Q: What does r²SCAN+SOC give for a (10-10) slab of Sc4RhAu2Ag (#166) (5.4 Å slab) (remark: doubtful: it includes the strain energy of another functional's geometry)?
A: The surface energy is 1.4 J/m2.

Q: What does Stillinger-Weber (force field) give for the (110) surface of Cd3HgS4 (Pmn21) (10.8 Å film)?
A: The surface energy is 0.8 J/m2.

Q: What does r²SCAN+D3(BJ) give for a (10-10) slab of fully lithiated graphite (LiC6) (11.2 Å slab) (remark: doubtful: it includes the strain energy of another functional's geometry)?
A: The surface energy is 4.2 J/m2.

Task: estimate the DFT-HSE06 result for a (010) slab of Y6AsSb5 (#12) (6.4 Å slab) (remark: doubtful: it includes the strain energy of another functional's geometry).
Answer: surface energy 1.2 J/m2

Q: What does DFT (LDA) give for a (001) slab of PtPd8Sn2 (#71) (11.8 Å slab) (remark: doubtful: it includes the strain energy of another functional's geometry)?
A: The surface energy is 1.8 J/m2.

Q: What does DFT-HSE06 give for a (100) slab of BaAl2Ge2 (#139) (4.3 Å slab) (remark: doubtful: it includes the strain energy of another functional's geometry)?
A: The surface energy is 0.9 J/m2.

Q: What does DFT-HSE06 give for the (11-20) surface of Pt3Pd2Zn4 (P-3m1) (8.5 Å film) (remark: doubtful: it includes the strain energy of another functional's geometry)?
A: The surface energy is 1.4 J/m2.

Q: What does EAM (force field) give for a (110) slab of FeNiCu2 (#99) (3.5 Å slab)?
A: The surface energy is 1.7 J/m2.

Task: estimate the PET-OMat-S (machine-learned potential) result for a (001) slab of LaZr2Sn (#63) (4.4 Å slab).
Answer: surface energy 1.2 J/m2

Q: What does DFT-PBEsol give for the (10-10) surface of RuZn2Si (P63/mmc) (10.3 Å film)?
A: The surface energy is 2.0 J/m2.

Q: What does PBEsol+D3(BJ) give for the (100) surface of RbCu2I3 (Pnma) (13.9 Å film) (remark: doubtful: it includes the strain energy of another functional's geometry)?
A: The surface energy is 0.2 J/m2.

Task: estimate the DFT-HSE06 result for a (110) slab of Ti4MoBi (#12) (12.9 Å slab) (remark: doubtful: it includes the strain energy of another functional's geometry).
Answer: surface energy 1.8 J/m2